DFT results

Formula  Symmetry  System  Functional  Remark  Result  expt.
NbP<sub>5</sub>O<sub>15</sub>  No. 5  -  r2SCAN  -  ΔE<sub>f</sub> -2.27 eV/atom  -
YRuSi  No. 129  -  r2SCAN  -  ΔE<sub>f</sub> -0.89 eV/atom  -
Rh<sub>2</sub>PbBi  No. 187  -  linear response in PBEsol  -  electron-phonon coupling constant λ 0.36  -
ReO<sub>2</sub>I<sub>2</sub>  No. 139  -  PBE  -  net magnetic moment μ 0.00 μ_B/atom  -
zinc-blende RuC  -  -  r2SCAN  -  crystal density 8.08 g/cm³; ΔE vs. competing phases 366 meV/atom; cohesive energy 6.58 eV/atom  -
ordered BiI<sub>0.5</sub>Br<sub>0.5</sub>  No. 12  -  r2SCAN+D4  -  volume per atom 38.9 Å³/atom  -
antifluorite K<sub>2</sub>O  No. 225  gap: G0W0, wavelength: 589, thickness: 500  r2SCAN with independent particles and G0W0's gap, where absorption reaches 1 per μm  by direct transitions alone, 0.46 eV above the indirect gap  threshold energy hν for an absorption coefficient of 1 per micron 4.15 eV  -
AgGaS<sub>2</sub>  No. 21  -  HSE06  -  theoretical band gap 2.05 eV  AgGaS2 (I-42d): band gap = 2.76 eV (298 K)
Sr3MoN4  R3c  -  r2SCAN  -  net magnetic moment μ 0.00 μ_B/atom  -
AgCaCl<sub>3</sub>  No. 12  temperature: 300  PET-OMAD, anharmonic (SCPH), static frequency at 300 K (on a structure that the potential relaxed and DFT didn't)  -  static ω(Γ) of the lowest optical branch at T = 300 K (SCPH, MLIP) 19 cm-1  -
AlOCl  No. 59  -  r2SCAN+D4  -  crystal density 2.93 g/cm³; ΔE vs. competing phases 6 meV/atom  density = 2.6 g/cm³ (powder, X-ray density, X-ray diffraction)
ZrBr2  Pmn21  -  r2SCAN+rVV10  -  crystal density 5.36 g/cm³; ΔE vs. competing phases 13 meV/atom; cohesive energy 4.48 eV/atom  ZrBr2 (phase not stated): density = 5 g/cm³
Na<sub>2</sub>ZnSnSe<sub>4</sub>  No. 5  -  r2SCAN+rVV10  -  dielectric factor 1/ε<sub>∞</sub> − 1/ε_0 in the Fröhlich cooling rate 0.0831  -
HgTaO<sub>3</sub>  No. 12  -  HSE06  -  theoretical band gap 3.79 eV  -
BeTiF6  Fm-3m  -  r2SCAN  -  net magnetic moment μ 0.00 μ_B/atom  -
ordered W<sub>0.5</sub>Mo<sub>0.5</sub>S<sub>2</sub>  No. 25  -  r2SCAN+D4 with independent particles and r2SCAN+D4's gap, where absorption reaches 1 per μm  by direct transitions alone, 0.48 eV above the indirect gap  threshold energy hν for an absorption coefficient of 1 per micron 1.84 eV  -
ScPtP  No. 62  -  r2SCAN  -  volume per atom 15.8 Å³/atom  -
KZr<sub>2</sub>CO<sub>2</sub>  No. 164  -  r2SCAN  -  volume per atom 13.9 Å³/atom  -
CaIn<sub>2</sub>O<sub>4</sub>  No. 12  -  r2SCAN  -  hole DOS mass 3.777 mₑ; energy separation between the highest and second-highest valence bands at the VBM k-point 0.37 eV  -
elpasolite Cs<sub>2</sub>KCoF<sub>6</sub>  -  no spin  r2SCAN+U  -  crystal density 4.54 g/cm³  -
CsHgCl<sub>3</sub>  No. 127  -  r2SCAN  -  optical dielectric constant calculated with r2SCAN 3.98  -
Ca(ClO<sub>2</sub>)<sub>2</sub>  No. 5  -  DD-r2SCANH  -  theoretical band gap 5.35 eV  -
NaAuF<sub>2</sub>  No. 166  -  r2SCAN  -  effective mass of electrons 1.04 mₑ  -
IrPtCuBe  No. 129  -  PBEsol  -  theoretical band gap 0.00 eV  -